First-principles data

With r²SCAN+rVV10 shifted to the HSE06 gap, we obtain for Ba3Sc2Bi4 [C2/m] a refractive index in the long-wavelength limit of 3.41, an electronic dielectric constant of 11.7, a 589 nm refractive index of 3.49, a birefringence Δn at long wavelengths of 0.400, a Δn at 589 nm of 0.475 and a direct absorption edge (α = 1 μm⁻¹) of 0.90 eV.
With r2SCAN meta-GGA, we obtain for Ca6Ga5Al [Cmmm, No. 65] a calculated electronic band gap of 0.0 eV.
Calculations on YbCrMnP2 [I-4m2] with r2SCAN meta-GGA yield a calculated E_gap with SO coupling of 0.00 eV.
With r²SCAN+rVV10, we obtain for Ba8AuSb5 [I-4] an energy offset between the first and second valence bands of 0.01 eV.
With r2SCAN meta-GGA, we obtain for HfCu2Al5 [I4/mmm, No. 139] a bulk elastic modulus of 123 GPa.
With r2SCAN meta-GGA, we obtain for BaNi2In2 [P4/nmm, No. 129] a reflectivity at 450 nm of 50 %, a reflectivity at 550 nm of 58 %, a reflectivity at 633 nm of 59 % and a reflectivity at 650 nm of 60 %.
With r²SCAN+U+rVV10, we obtain for RbTi2Br8 [P-1] a V/N of 34 Å3/atom.
Calculations on Ca2Pd2Al [Fdd2] with r2SCAN meta-GGA yield a Pd–Al nearest-neighbor distance of 2.49 Å and a Ca–Pd nearest-neighbor distance of 3.06 Å.
With r2SCAN meta-GGA, we obtain for La6CS5 [C2/m, No. 12] a real part of the dielectric function at 633 nm of 0.90 and an imaginary dielectric function ε_2(633 nm) of 2.9.
With r²SCAN shifted to the HSE06 gap, we obtain for CsAgPbF6 [P312, No. 149] a refractive index in the long-wavelength limit of 1.48, an electronic dielectric constant of 2.19, a 589 nm refractive index of 1.50, a birefringence Δn at long wavelengths of 0.023, a Δn at 589 nm of 0.032 and a constringence of 30.
Calculations on KPmIn2I6 [R3] with r²SCAN+rVV10 yield an in-plane (ab) hole effective mass of 0.85 m_e and an effective mass of holes in the c direction of 1.8 m_e.
With r2SCAN meta-GGA, we obtain for ZnGa3Al2 [P-1, No. 2] an interband part of Im ε(ω) at a photon energy of 3 eV of 8.2 and an interband part of Im ε(ω) at a photon energy of 5 eV of 1.4.
Calculations on NbMoGe4 [C2/m] with r2SCAN meta-GGA yield a shear modulus of 131 GPa, a Young's modulus E of 309 GPa, a Poisson ratio of 0.18, a density of 8.48 g/cc, a bulk modulus (K) of 163 GPa and an elastic anisotropy (universal index) of 0.59.
Calculations on Pd12Cu6Se [R-3, No. 148] with r2SCAN meta-GGA yield an EFG tensor eigenvalue V_zz for Cu of 0.53 ×10²¹ V/m², a Cu quadrupolar asymmetry parameter η_Q of 0.82, a size of the Cu NMR quadrupolar coupling C_Q of 2.79 MHz, a highest NQR transition frequency for Cu of 1.55 MHz, an EFG tensor eigenvalue V_zz for Se of 4.20 ×10²¹ V/m² and a Se quadrupolar asymmetry parameter η_Q of 0.00.
With r2SCAN meta-GGA, we obtain for EuAuIn [Pnma] an indium 5s occupation number per atom of 1.2, an E_F-referenced center of mass of the occupied In 5s partial DOS of -5.70 eV, an indium 5p occupation number per atom of 2.2 and an E_F-referenced center of mass of the occupied In 5p partial DOS of -2.49 eV.
With r2SCAN meta-GGA, we obtain for Ti3Ta2B6 [Cmmm, No. 65] a V/N of 10 Å3/atom.